gaseous bis(cyclopentadienyl)iron (FeCp2), Fe atom (bonded to 10 C), isolated molecule by r2SCAN ΔSCF on r2SCAN+rVV10 geometries (remark: its calibration, in a metal, may not carry over; less sure for a transition metal in a compound) → core-level Fe 2p3/2 binding energy (from the vacuum level, calibrated to one measured line) 713.31 eV
a-SiO2 with an OH site density of 4.1 sites/nm², reaction Mo(cht)(CO)3 → Mo(cht)(CO)2* + CO (Mo(cht)(CO)3 = tricarbonyl(cycloheptatriene)molybdenum) at a full inhibitor layer of trimethoxy(propyl)silane (bound by Si(nPr)(OMe)3 + H* → SiC5H13O2* + CH4O; 2.8 per nm²), less one molecule per cell,, surface cell area 1.45 nm² by HSE06-D3(BJ)//r2SCAN+rVV10 (remark: not checked against measurements; from a constrained structure, not a true saddle; one patch of a glass that a learned potential made; the slab has a lower form) → transition-state energy (relative to the separated reactants) 0.58 eV, activation barrier (from the adsorbed state) 1.58 eV, shift of the transition-state energy by the inhibitor (inhibited less uninhibited surface, each at its best site) 0.01 eV
bare Si(100), with buckled dimers (p(2×2)), O atom (bonded to C, and to Si of the surface) of intact adsorbed EtCOOH, coverage 0.85 per nm² by r2SCAN ΔSCF on r2SCAN+rVV10 geometries → core-level O 1s binding energy (from the vacuum level of the adsorbate-free surface, calibrated to one measured line) 536.13 eV
the reaction AlCl* → Al* + Cl* on Mo(110) by r2SCAN+rVV10//rev-vdW-DF2 (remark: the same calculation in rev-vdW-DF2 missed its lab check) → activation barrier from the adsorbed reactant 0.33 eV, energy of the transition state relative to the gas-phase reactant -2.86 eV